1. amorphous InGaZnO4 of low density (4.75 g/cm³), Ga atom (bonded to 4 O; 3.93 Å from the defect) at an O vacancy holding two H (charge 0; as two H on metals; the missing O was bonded to 2 In and 1 Zn; nearest metals In at 2.1 Å, In at 2.5 Å, Zn at 2.5 Å, Zn at 2.6 Å and Zn at 3.7 Å): LAK on r²SCAN geometries (remark: such values missed their lab check; a learned potential made the glass) NQCC C_Q for Ga-71 -17.2 MHz